{"compound": "B20 nickel monosilicide", "system": "In_Ni defect, 1/16 substitution", "method": "LDA", "remark": "doubtful: it includes the strain energy of another functional's geometry", "substitution energy [eV]": 4.62}
{"compound": "Zn2KRb3Ge2", "space_group": "Pm, #6", "system": "Ba_Rb defect (site 3 of 3), 1/12 substitution", "method": "AM05", "remark": "doubtful: it includes the strain energy of another functional's geometry", "substitution energy [eV]": -0.37}
{"compound": "WAl2O6", "space_group": "P4_2/mnm, #136", "system": "Ta_W defect, 1/4 substitution", "method": "HSE06", "remark": "doubtful: it includes the strain energy of another functional's geometry", "substitution energy [eV]": -0.33}
{"compound": "spinel ZnSc2O4", "system": "Ga_Zn defect, 1/4 substitution", "method": "r²SCAN", "substitution energy [eV]": 1.17}
{"compound": "YGaAl2N4", "space_group": "Pm", "system": "Pb substituting for Ga, 1 in 4", "method": "PBEsol", "substitution energy [eV]": 3.76}
{"compound": "face-centered cubic silver", "system": "Ge_Ag defect, 1/27 substitution", "method": "PBEsol", "remark": "doubtful", "substitution energy [eV]": 0.16}
{"compound": "Pd3Tl2Se2", "space_group": "R-3m", "system": "P substituting for Se, 1 in 8", "method": "PET-MAD-S 1.6 (machine-learned potential)", "substitution energy [eV]": 0.69}
{"compound": "Ca8As5S", "space_group": "I-4, #82", "system": "Al_As defect (site 2 of 2), 1/10 substitution", "method": "LDA", "remark": "doubtful: it includes the strain energy of another functional's geometry", "substitution energy [eV]": 2.45}
{"compound": "Rh2O3(II)-type ferric oxide", "system": "C_O defect (site 1 of 2), 1/24 substitution", "method": "r2SCAN+rVV10", "remark": "doubtful: it includes the strain energy of another functional's geometry", "substitution energy [eV]": 8.26}
{"compound": "Rb2LiInF6", "space_group": "Fm-3m", "system": "Tl substituting for Rb, 1 in 8", "method": "MS-PBEl", "remark": "doubtful: it includes the strain energy of another functional's geometry", "substitution energy [eV]": 2.28}
{"compound": "AuOCl", "space_group": "R-3", "system": "P substituting for O, 1 in 12", "method": "N12", "remark": "doubtful: it includes the strain energy of another functional's geometry", "substitution energy [eV]": 0.74}
{"compound": "Au2Pd3Sn2", "space_group": "C2/m", "system": "Cd substituting for Au, 1 in 8", "method": "PBEsol", "substitution energy [eV]": -0.11}
{"compound": "2H epsilon-gallium selenide", "system": "Mg_Se defect (site 2 of 2), 1/16 substitution", "method": "rVV10", "remark": "doubtful", "substitution energy [eV]": 2.13}
{"compound": "In3Sc2YN6", "space_group": "Pmmm, #47", "system": "Si_N defect (next to 4 In and 2 Sc), 1/24 substitution", "method": "HSE06", "substitution energy [eV]": 5.18}
{"compound": "spinel magnesium orthogermanate", "system": "Bi_Ge defect, 1/8 substitution", "method": "PBEsol", "substitution energy [eV]": 3.24}
{"compound": "Pt3Ti5", "space_group": "P-4m2, #115", "system": "Cu_Pt defect (12-fold site), 1/12 substitution", "method": "PBEsol", "substitution energy [eV]": 2.05}